compound; symmetry; system; method; remark; result
Sr2Au2Al; Fdd2, no. 43; (100) slab, 10.8 Å film; GGA-PBEsol; -; vacuum work function 3.00 eV
SrMgCu2Ga2; P-3m1, no. 164; -; PET-MAD-S 1.6 (machine-learned potential); -; volume per atom 19.4 Å³/atom
Tl2Cu2GeTe4; Fmm2, no. 42; neutral Ge_Tl center, 36-atom cell, from the pure elements; DFT-LDA; doubtful: it includes the strain energy of another functional's geometry; formation energy E_f 1.18 eV
CsHg2TlTe2Se2; C2, no. 5; -; CAM-B3LYP; -; median of the energy distribution of optical transitions 7.330 eV